First-principles data

At the r²SCAN with a full core hole level, an O atom (neighbours Ga at 1.81 Å (which has 4 O), Ga at 1.82 Å (4 O), Zn at 1.96 Å (4 O)) in amorphous InGaZnO4 (defect-free, quenched sample 3, 1 eV broadening, energy scale calibrated to ZnO's measured peak) (remark: not checked against measurements; a learned potential made the glass) shows an oxygen K-shell absorption cross-section σ at the spectrum's only peak of 1.16 Mb.